Computed values

| compound | system | method | remark | isotropic ⁷⁵As hyperfine coupling a [MHz] | axial ⁷⁵As hyperfine coupling b (A∥ = a + 2b) [MHz] |
|---|---|---|---|---|---|
| ZB GaAs | As-site Cl, charge +1, spin 1/2, about C3v symmetry, nucleus: As with 4 Ga at 2.44 to 2.45 Å, 10.19 Å from the atom with the most spin, mean of 3 alike | r2SCAN on HSE06 geometries | this charge is never the stable one; the isotropic part lacks core polarization; in a test radical the isotropic part was over 25% off the all-electron value | 14.9 | 0.32 |